First-principles data

orthorhombic MgCd₂Se₂S (Cmc2₁) by r²SCAN+rVV10 → Pugh ratio (K/G) 3.55, longitudinal wave speed cL 4.07 km/s, transverse sound velocity 1.84 km/s, average speed of sound 2.08 km/s, Debye temperature θD 208 K, theoretical minimum κL 0.49 W/m-K
triclinic CaNi₂(P₂O₇)₂ (P1) by r²SCAN+U → Pugh ratio (K/G) 1.79, longitudinal wave speed cL 5.93 km/s, transverse sound velocity 3.36 km/s, average speed of sound 3.73 km/s, Debye temperature θD 488 K, theoretical minimum κL 1.4 W/m-K
tetragonal V₂Pt₃ (I4/mmm) by r2SCAN (remark: metallic, and in good metals electrons carry most of the heat) → Pugh ratio (K/G) 1.97, longitudinal wave speed cL 4.90 km/s, transverse sound velocity 2.69 km/s, average speed of sound 3.00 km/s, Debye temperature θD 367 K, theoretical minimum κL 0.97 W/m-K
monoclinic Ca₂PtSnO₆ (P2₁/c) by r2SCAN → Pugh ratio (K/G) 2.26, longitudinal wave speed cL 6.40 km/s, transverse sound velocity 3.37 km/s, average speed of sound 3.77 km/s, Debye temperature θD 491 K, theoretical minimum κL 1.4 W/m-K